Simulation summary

According to r2SCAN, a (100)-oriented NiBaGe surface in Pnma (d_slab = 5.9 Å) has a surface formation energy of 0.6 J/m².
At the r2SCAN level, a (010)-oriented Cd3Se2Te surface in Cc (d_slab = 11.4 Å) shows a surface formation energy of 0.3 J/m².
According to SOGGA, a (110)-oriented GaTa4B surface in P4/mcc (d_slab = 8.5 Å) (remark: doubtful: it includes the strain energy of another functional's geometry) has a surface formation energy of 3.1 J/m².
At the HSE03+SOC level, a (11-20)-oriented CuCaSb surface in P63/mmc (d_slab = 8.8 Å) (remark: doubtful: it includes the strain energy of another functional's geometry) shows a surface formation energy of 0.8 J/m².
According to MS-B86bl, a (10-10)-oriented Ga3NiY3Si2 surface in P-62m (d_slab = 17.6 Å) (remark: doubtful: it includes the strain energy of another functional's geometry) has a surface formation energy of 1.0 J/m².
According to PBEsol, a (101)-oriented Zr2La2O5Te2 surface in I4/mmm (d_slab = 8.1 Å) has a surface formation energy of 0.7 J/m².
At the r2SCAN level, the (110) surface of CaScZnGa in F-43m (9.7 Å film) shows a surface formation energy of 1.0 J/m².
According to PBEsol, a (001)-oriented Mo6Ti surface in Fmmm (d_slab = 15.4 Å) has a surface formation energy of 3.2 J/m².
At the HSE06 level, the (001) surface of Li2TeS3 in P21/c (7.7 Å film) (remark: doubtful: it includes the strain energy of another functional's geometry) shows a surface formation energy of 0.2 J/m².
According to HSE06, a (10-10)-oriented Ga2RhSr6 surface in P-62m (d_slab = 22.9 Å) (remark: doubtful: it includes the strain energy of another functional's geometry) has a surface formation energy of 0.5 J/m².
According to HISS, the (100) surface of NbRh5 in Cmmm (7.7 Å film) (remark: doubtful: it includes the strain energy of another functional's geometry) has a surface formation energy of 3.0 J/m².
At the MACE-MPA-0 (machine-learned potential) level, a (110)-oriented chalcopyrite BeGeAs2 surface (d_slab = 11.4 Å) shows a surface formation energy of 0.7 J/m².